YAgO2 (space group C2/m, No. 12) / r²SCAN+D3(BJ)-ATM (remark: doubtful) / hole mass (harmonic mean over directions) 1.010 m_e
BaCa2Sb2 (space group P-3m1) / WC / hole mass (harmonic mean over directions) 0.481 m_e